Simulation summary

Crystal & Symmetry & Case & Method & Result \\
\hline
WSeS & Pnnm & - & vdW-DF3-opt2 & density 8.51 g/cm³; energy above competing phases -1 meV/atom \\
Ba$_{2}$ZnTeO$_{6}$ & Fm$\bar{3}$m & - & r2SCAN+rVV10 & formation energy -2.3 eV per atom \\
KW$_{19}$N$_{30}$ (0001) surface & P$\bar{6}$ & - & DFT-r2SCAN & surface energy 0.4 J/m² \\
Mo$_{2}$Mn$_{6}$Si$_{2}$B$_{3}$ & Pmmn & - & DFT-r2SCAN & volume 12 Å³ per atom \\
Ho2Mn2O7 & P21 & - & r2SCAN+U & formation energy -2.9 eV per atom \\
Hg3(BF4)AsS & P3m1 & - & r2SCAN+rVV10 & net magnetic moment 0.0 μB per atom \\
Ti$_{16}$N$_{19}$ & Pmm2 & spin-unpolarized & DFT-r2SCAN & formation energy -1.7 eV per atom \\
Ba4Th3O10 & Pbca & - & DFT-r2SCAN & density 7.23 g/cm³; energy above competing phases 17 meV/atom; cohesive energy 6.72 eV/atom \\
AgMgBeAlTe$_{4}$ & Pc & - & r2SCAN+rVV10 & shear modulus 19 GPa; Young's modulus 51 GPa \\
Ta$_{5}$GaSi$_{3}$ (121) surface & Pnma & - & DFT-r2SCAN & work function 4.4 eV \\
MnFe$_{3}$GeAs$_{3}$ & Pm & - & DFT-r2SCAN & density 7.47 g/cm³; energy above competing phases 76 meV/atom; cohesive energy 3.83 eV/atom; states at Fermi level 0.44 per eV per atom \\
B$_{2}$FLi$_{6}$O$_{6}$Rb & Pnma & - & DFT-r2SCAN & shear modulus 30 GPa; Young's modulus 75 GPa \\
Cs2Rb2CaIn2As4 & Pccm & - & r2SCAN+rVV10 & volume 36 Å³ per atom \\
Na3Zn2SbO6 & C2/m & - & DFT-HSE06 & theoretical band gap 4.0 eV \\
Ba$_{2}$Al$_{3}$O$_{6}$ & I$\bar{4}$3m & - & DFT-r2SCAN & volume 20 Å³ per atom \\
Be$_{2}$GeSiN$_{4}$ & I$\bar{4}$2m & - & DFT-r2SCAN & shear modulus 175 GPa; Young's modulus 420 GPa \\